Simulation summary

We ran HISS on a substitutional N impurity at the O site in rhombohedral LaAlO3 (total spin moment of 0 μB in the +3 charge state and 1 μB in the +2 charge state, with a metastable structure in the +3 charge state) (remark: a lower electronic state was found; one charge is never the lowest (negative U); the carrier changes its orbital on the way; one vibration describes it poorly; such barriers missed their lab check, and real ones can be far lower) and found that its hole capture barrier Eb (classical, CCD, initial charge state q = +2) is 0.33 eV.

When a surface O atom (bonded to 2 Si, and to Zr of the adsorbate; 1.3 Å below the adsorbate-free surface's top heavy atom) beside reacted Zr(NMe2)4 (split into C6H18FN3Zr (with F from the slab, on O and Si) and C2H6N (on Si)) on SiO2(101) (α-cristobalite, 4.9 F nm⁻²) (coverage = 0.61/nm2) is calculated with PBEsol ΔSCF on r²SCAN+rVV10 geometries (remark: its lab check passed, but had no case like this; other products may be lower), the O 1s binding energy (referenced to the vacuum level of the adsorbate-free surface, calibrated to one measured line) is 538.70 eV and the ΔBE(O 1s) vs. the substrate peak is -0.23 eV.

When an O vacancy with added N near the Al2O3/GaN(0001) interface (a-Al2O3/GaN(000-1) N-face, interface 2, 1.1 Å into the a-Al2O3) is calculated with r²SCAN (remark: one site in one model; the defect moves or rebonds away from this site; not checked against measurements), the passivation energy referenced to molecular N2 (negative = exothermic, EF at mid-gap of GaN) is -1.34 eV and the passivation reaction energy (negative if exothermic) from NH3, releasing 3/2 H2, Fermi level at mid-gap of GaN is -0.35 eV.

When a free-standing 0.8 nm thick (100) film of CuAl2 (I4/mcm, #140) (ordered hydrogen adsorption at 3.5 atoms/nm² on the upper face of a slab of 8 atomic planes, each side ending in Al initially 1.09 Å from the Al plane beneath, conduction along [001] at 300 K) is calculated with RPBE on rescaled r²SCAN geometries (remark: not checked against measurements), the ballistic conductance per unit width at E − EF = -0.2 eV is 7.64 G₀/nm, the ballistic conductance per unit width at E − EF = -0.1 eV is 7.95 G₀/nm, the ballistic conductance per unit width at E − EF = +0.1 eV is 7.25 G₀/nm and the ballistic conductance per unit width at E − EF = +0.2 eV is 7.32 G₀/nm.

When the model's 9 O atoms bonded to two Hf and one Si in the amorphous HfO2 in a stack of HfO2/SiO2 dielectric stack on the (001) surface of Si0.5Ge0.5 constrained in plane to the Si lattice constant is calculated with PBEsol on HSE06 geometries (remark: atoms' shifts narrowly missed their lab check; one small model of the interface; the alloy is an ordered stand-in; includes this model's interface dipole), the mean O 1s binding energy shift in the initial-state approximation with respect to the average line position within the amorphous SiO2 on top of the channel is 0.18 eV, the min. initial-state O 1s CLS w.r.t. the average BE within a-SiO2 on the upper channel face is -0.25 eV and the highest initial-state ΔEB(O 1s) relative to the mean EB inside the amorphous SiO2 layer on the upper side of the channel is 0.41 eV.

When an O atom (in C6H15O3Si; bonded to C and Si; one of 2 alike) of reacted Si(OEt)4 (split into C6H15O3Si (on Hf and O) and C2H5O (on Hf)) on fluorinated monoclinic HfO2(001), with 7.6 bridging F per nm² (coverage 0.95 per nm²) is calculated with PBEsol ΔSCF on r²SCAN+rVV10 geometries (remark: its lab check passed, but had no case like this; one of several forms of this termination; the surface is metastable, as it has a lower form; other products may be lower), the O 1s binding energy (referenced to the vacuum level of the adsorbate-free surface, calibrated to one measured line) is 537.99 eV and the ΔBE(O 1s) vs. the substrate peak is 1.48 eV.

We ran r²SCAN on an extra La atom in amorphous Na2Si2O5 (charge +3, mean over cells) (remark: a learned potential made the glass; a saddle is unconfirmed) and found that its Bader atomic charge of La at the TS of the hop is 2.20 e, its total spin moment at the transition state (TS) of the hop is 0.0 μ_B, its d_min(La–X), X = any atom, migration saddle point is 2.25 angstrom and its saddle-point strain energy of the amorphous network during migration is 7.08 eV.

We ran ωB97M-V/SMD//B3LYP-D4 on the reaction of the silicon oxynitride model cluster Si(OH)3-OSi(NH2)3 with H3PO4 in water to break the Si–O bond (3 extra explicit H2O, [etchant] = 1 M, associative pathway) (remark: this method missed its lab check) and found that its ΔG‡ component at 25 °C from the electronic energy in vacuum is 96.1 kJ mol⁻¹, its implicit solvation term in ΔG‡ (25 °C) is -30.3 kJ mol⁻¹, its ΔZPE term of the free-energy barrier ΔG‡ at 25 °C is -5.1 kJ mol⁻¹, its thermal enthalpy contribution to ΔG‡ at 25 °C is -4.3 kJ mol⁻¹ and its activation entropy term −TΔS‡ at 25 °C is 9.7 kJ mol⁻¹.

We ran r²SCAN on an O atom (bonded to 4 Hf at 2.09 to 2.29 Å; 2.4 Å from the defect's centre; 3.8 Å into the monoclinic HfO2(001) from the electrode's outer plane) at an O vacancy (4.5 Å into the monoclinic HfO2(001) from the electrode's outer plane) in a stack of TiN(111)–monoclinic HfO2(001)–TiN(111) sandwich structure (remark: one small model of the interface) and found that its ground-state QTAIM charge of O is -1.43 e.

We ran r²SCAN+rVV10 on tetragonal (P42/nmc) HfO2 co-doped with 6.25 at.% Mg and 6.25 at.% Mo (cation basis) (stress-free, Hf28Mg2Mo2O64 SQS supercell, one configuration) (remark: the tetragonal cell is distorted, and is tetragonal only on average) and found that its effective coordination number of oxygen is 3.2 and its average bond length of O is 2.099 angstrom.

We ran ωB97X-D3(BJ) on the transition state of the gas-phase protolysis Pt(CH3O)(CH3)(CO)2 + CH3OH → Pt(CH3O)2(CO)2 + CH4 (singlet path) and found that its abs(ν_imag) is 1522 cm⁻¹ and its Hirshfeld fragment charge (first reactant) is 0.18 e.

When Cr on C's site in Si2CN4 (Aea2) is calculated with HSE (remark: less sure for a partly filled d or f shell; a charge may not be stable; the host's gap may be too narrow; this method missed its lab check), the charge-state transition level (2+/+) referenced to the VBM is 0.13 eV and the charge-state transition level (2+/+) under the CBM is 5.65 eV.

We ran RPBE//r²SCAN+rVV10 on the etch step (*Ge)(*Si)(*SiH)GeF + HF(g) + H2O(g) → (*Ge)(*Si)GeF2 + *SiH2 + H2O(g) (HF breaking the Ge-Si dimer bond, with H2O as the proton's relay) on H-terminated Si0.5Ge0.5(100)-(2×1) with one H per dimer atom (Ge centre, starting bond lengths Ge–F 1.77 Å, Ge–Si 2.40 Å, Ge–Si 2.46 Å, Ge–Ge 2.44 Å, 2.46 Å bond cleaved, surface area per cell 1.22 nm²) (remark: not checked against measurements; one random arrangement of the alloy) and found that its total adsorption energy of the two co-adsorbed reactants (negative for exothermic adsorption) is -0.43 eV, its reaction energy ΔEr (free reactants → free products) is -0.28 eV, its reaction energy before product desorption (relative to isolated reactants) is -0.23 eV and its E_des of the gaseous product is -0.05 eV.

We ran r²SCAN on r²SCAN+rVV10 geometries on a substrate-free ultrathin film of anatase-type TiO2 (parent space group I41/amd, (101) orientation, 6 cation layers) (2×1 supercell, non-passivated, 2 Sm_Ti and 1 V_O in each 39 Å² cell, dopants placed in the outermost cation layer) (remark: the same calculation in r2SCAN+rVV10 missed its lab check) and found that its energy of segregation from the centre of the film (negative if favourable) is -0.317 eV per Sm.

When a surface Ru atom (bonded to 9 Ru, and to C of the adsorbate; level with the adsorbate-free surface's top heavy atom) beside reacted Ru(EtCp)2 (rearranged) on bare Ru(0001) (coverage 0.99 per nm²) is calculated with r²SCAN ΔSCF on r²SCAN+rVV10 geometries (remark: its lab check passed, but had no case like this; other products may be lower), the EB(Ru 3d5/2) (EF = 0, calibrated to one experimental line) is 279.71 eV, the ΔBE(Ru 3d5/2) vs. the substrate peak is -0.29 eV, the initial-state contribution to the Ru 3d5/2 core-level shift relative to the substrate peak is -0.25 eV and the Ru 3d5/2 XPS shift due to final-state effects, measured from the substrate's own peak is -0.04 eV.

We ran DD-r²SCAN on As on N's site next to Mn on Ga's site in wurtzite GaN (P63mc) (in its lowest form at each charge) (remark: not checked against measurements) and found that its P_min (q = 0), lowest principal value of the elastic dipole tensor Pij (P > 0 for expansion) is 13.7 eV, its intermediate eigenvalue of the elastic dipole tensor in charge state 0 (positive for lattice expansion) is 26.4 eV and its largest principal value of the elastic dipole tensor in charge state 0 (positive for lattice expansion) is 26.4 eV.